formula	symmetry	system	theory	remark	result
Hf	P63/mmc	Be migration by the vacancy mechanism, on Hf's site, paired with a vacancy of Hf	PBEsol on r2SCAN geometries	not checked against measurements	migration energy in the (001) plane 0.87 eV; upper bound on the migration barrier for three-dimensional diffusion 0.99 eV; E<sub>saddle</sub>,max (solute hops) − E<sub>min</sub> (solute–vacancy pair) 0.87 eV; vacancy–solute binding energy, positive for attraction -0.02 eV
diffusion of the pair of substitutional Ru and a vacancy on Al sites along the (112)[1-10] symmetric tilt grain boundary in θ-CuAl2	-	-	RPBE	not checked against measurements; the defect's lowest form includes an antisite, and might come apart; a path might leave an antisite behind; a lower path may exist	migration barrier along [1-10] 2.34 eV; migration barrier along [11-1] 2.34 eV; minimum migration barrier over directions, relative to the bulk value 1.35 eV; migration barrier in the easiest direction minus the bulk's, plus the segregation energy -1.16 eV
molybdenum monocarbide	P-6m2, hexagonal	silver diffusion via vacancies, substituting for C, as a complex with a vacant C site	r2SCAN	not checked against measurements; an upper bound; activation energies built on it missed their lab check	migration energy in the (001) plane 2.94 eV; upper bound on the migration barrier for three-dimensional diffusion 4.45 eV; E<sub>saddle</sub>,max (solute hops) − E<sub>min</sub> (solute–vacancy pair) 1.59 eV
V2N	P-31m	Mg migration by the interstitial mechanism	PBEsol on r2SCAN geometries	not checked against measurements	migration barrier in all three dimensions 0.88 eV; formation energy of the highest transition state for Mg migration, referenced to bulk Mg 7.69 eV; relative energy of the true interstitial configuration, referenced to the most stable configuration with the atom on a host site 0.20 eV; diffusion barrier between interstitial sites, excluding paths that rest on a host atom's site 0.68 eV
diffusion of the B interstitial or interstitialcy along the Σ3 (112)[1-10] symmetric tilt grain boundary in diamond-cubic Si	-	charge state q = 0	PBEsol	not checked against measurements	migration barrier along [1-10] 1.20 eV; migration barrier along [11-1] 1.55 eV
cubic boron nitride	-	iron diffusing interstitially, path: the lowest for long-range travel, charge 0	r2SCAN	not checked against measurements	migration barrier E<sub>m</sub> 1.22 eV
diffusion of the pair of substitutional Ag and a vacancy on Ru sites along the Σ5 (310)[001] symmetric tilt grain boundary in CsCl-type RuAl	-	-	r2SCAN	not checked against measurements	migration barrier along [001] 2.45 eV
cubic Sc2O3	Ia-3	Ti migration by the interstitial mechanism, path: the lowest for long-range travel, charge +2	PBEsol	not checked against measurements	migration barrier E<sub>m</sub> 2.16 eV; volume of migration, defined as +∂E<sub>m</sub>/∂p 2.3 Å³
niobium disilicide	P6<sub>2</sub>22, hexagonal	scandium diffusion via vacancies, substituting for Nb, as a complex with a vacant Nb site	RPBE on r2SCAN geometries	not checked against measurements; an upper bound; activation energies built on it missed their lab check	migration energy along [001] 4.66 eV; upper bound on the migration barrier for three-dimensional diffusion 4.73 eV; E<sub>saddle</sub>,max (solute hops) − E<sub>min</sub> (solute–vacancy pair) 4.66 eV
vanadium(III) nitride	P-6m2, hexagonal	lanthanum diffusion via vacancies, substituting for V, as a complex with a vacant V site	PBEsol on r2SCAN geometries	not checked against measurements; a structure wasn't relaxed in its final electronic state; activation energies built on it missed their lab check	migration energy in the (001) plane 3.76 eV; upper bound on the migration barrier for three-dimensional diffusion 4.02 eV; E<sub>saddle</sub>,max (solute hops) − E<sub>min</sub> (solute–vacancy pair) 1.10 eV
diffusion of the pair of substitutional P and a vacancy on Al sites along the Σ5 (210)[001] symmetric tilt grain boundary in L12 Al3Sc	-	-	PBEsol	not checked against measurements	migration barrier along [001] 1.04 eV; migration barrier along [1-20] 1.07 eV; minimum migration barrier over directions, relative to the bulk value -0.10 eV; migration barrier in the easiest direction minus the bulk's, plus the segregation energy -1.73 eV
diffusion of the interstitial C along the coincidence interface of tetragonal MoSi2(110) with Si-terminated 3C-SiC(111)	-	matched at 4:9 surface cells, rotated by 0.1°, SiC strained by -2% and -2.3%	RPBE	the same calculation in r2SCAN missed its lab check; an idealized interface	migration barrier along [-111] 2.24 eV; migration activation energy in-plane, at right angles to [-111] 2.57 eV; minimum migration barrier over directions, relative to the bulk value 1.88 eV; migration barrier in the easiest direction minus the bulk's, plus the segregation energy -2.26 eV
dipalladium silicide	P-62m, hexagonal	silver diffusing interstitially	RPBE on r2SCAN geometries	not checked against measurements; the whole cell distorts, so it may depend on the cell's size	migration energy in the (001) plane 3.02 eV; upper bound on the migration barrier for three-dimensional diffusion 3.15 eV; formation energy of the highest transition state for Ag migration, referenced to bulk Ag 3.86 eV
sinoite (disilicon dinitride oxide)	-	arsenic diffusing interstitially, path: the lowest for long-range travel along one line, charge +1	r2SCAN	a change of spin could lower the barrier; not checked against measurements	migration barrier E<sub>m</sub> 0.57 eV
TaTiN<sub>2</sub>	I4<sub>1</sub>/amd, tetragonal	rhenium diffusing interstitially, ordered phase of the alloy	PBEsol on r2SCAN geometries	not checked against measurements	migration energy along [100] 1.16 eV; migration barrier in all three dimensions 1.23 eV; formation energy of the highest transition state for Re migration, referenced to bulk Re 10.66 eV
diffusion of the pair of substitutional Ta and a vacancy on Si sites along the (114)[1-10] symmetric tilt grain boundary in C11b WSi2	-	-	PBEsol	not checked against measurements	migration barrier along [1-10] 2.75 eV; migration barrier along [22-1] 4.77 eV; minimum migration barrier over directions, relative to the bulk value 1.35 eV
diffusion of the interstitial C along the Σ11 (113)[1-10] symmetric tilt grain boundary in fluorite NiSi2	-	-	RPBE	not checked against measurements; some host atoms leave their sites in the lowest form	migration barrier along [1-10] 1.44 eV; migration barrier along [33-2] 1.55 eV; minimum migration barrier over directions, relative to the bulk value 0.99 eV; migration barrier in the easiest direction minus the bulk's, plus the segregation energy -0.90 eV
Al<sub>3</sub>Ni<sub>2</sub>	P-3m1, trigonal	silver diffusion via vacancies, substituting for Al, as a complex with a vacant Al site	optB86b-vdW on r2SCAN geometries	not checked against measurements; an upper bound; activation energies built on it missed their lab check	migration energy in the (001) plane 0.86 eV; upper bound on the migration barrier for three-dimensional diffusion 1.59 eV; E<sub>saddle</sub>,max (solute hops) − E<sub>min</sub> (solute–vacancy pair) 0.84 eV
niobium(IV) carbide	Fm-3m, cubic	nickel diffusion via vacancies, substituting for C, as a complex with a vacant C site	HSE06 on r2SCAN geometries	not checked against measurements; a hybrid on so coarse a k-mesh is unreliable in a metal; activation energies built on it missed their lab check	migration barrier in all three dimensions 2.56 eV
hafnium(IV) carbide	Fm-3m, cubic	lithium diffusing interstitially	r2SCAN	not checked against measurements	migration barrier in all three dimensions 1.60 eV; formation energy of the highest transition state for Li migration, referenced to bulk Li 5.17 eV
elemental tantalum	Im-3m, cubic	beryllium diffusing interstitially	r2SCAN	not checked against measurements; activation energies built on it missed their lab check	migration barrier in all three dimensions 0.26 eV
zirconium	P6<sub>3</sub>/mmc, hexagonal	scandium diffusion via vacancies, substituting for Zr, as a complex with a vacant Zr site	optB86b-vdW on r2SCAN geometries	not checked against measurements	migration energy in the (001) plane 0.62 eV; upper bound on the migration barrier for three-dimensional diffusion 0.64 eV; E<sub>saddle</sub>,max (solute hops) − E<sub>min</sub> (solute–vacancy pair) 0.62 eV; vacancy–solute binding energy, positive for attraction -0.01 eV
Ta<sub>4</sub>N<sub>5</sub>	I4/m, tetragonal	ruthenium diffusing interstitially	HSE06 on r2SCAN geometries	not checked against measurements; a lower path may be missing; a hybrid on so coarse a k-mesh is unreliable in a metal	migration barrier in all three dimensions 4.35 eV
cubic indium monophosphide	F-43m, cubic	chromium diffusing interstitially, path: the lowest for long-range travel, charge +1	HSE06	-	migration barrier E<sub>m</sub> 0.73 eV